DFT results

Q: What does PBEsol give for a neutral Zr-on-Co antisite defect in Co2ZrSi2 in I4/mmm (25-atom cell)?
A: The density of states within about 0.4 eV of the Fermi level is 0.545 states/eV per atom.

Q: What does PBE+D3(BJ) give for a neutral C-on-Si antisite defect (site 4 of 6) in Si2GeC in P1 (36-atom cell)?
A: The density of states within about 0.4 eV of the Fermi level is 0.069 states/eV per atom.

Task: estimate the LDA result for a neutral vacant Rh site (next to 10 Pt and 2 Rh) in Pt5Rh3 in I4/mmm (under -0.5% of biaxial strain in the (001) plane, 32-atom cell).
Answer: density of states within about 0.4 eV of the Fermi level 1.546 states/eV per atom

Q: What does LDA give for a neutral H interstitial in diamond-cubic Ge in Fd-3m (32-atom cell) (remark: doubtful)?
A: The density of states within about 0.4 eV of the Fermi level is 0.121 states/eV per atom.

Q: What does r²SCAN give for Ba3Pb7Ge2 in C2/m (remark: doubtful)?
A: The density of states within about 0.4 eV of the Fermi level is 0.439 states/eV per atom.

Task: estimate the WC result for Te substituting for Se in Ti2SeS in Imm2 (25% Te).
Answer: density of states within about 0.4 eV of the Fermi level 0.405 states/eV per atom

Q: What does r²SCAN+SOC give for V5B2Si in Fmmm?
A: The density of states within about 0.4 eV of the Fermi level is 0.399 states/eV per atom.

Task: estimate the r²SCAN result for MoNbS2Se2 in P-6m2.
Answer: density of states within about 0.4 eV of the Fermi level 0.410 states/eV per atom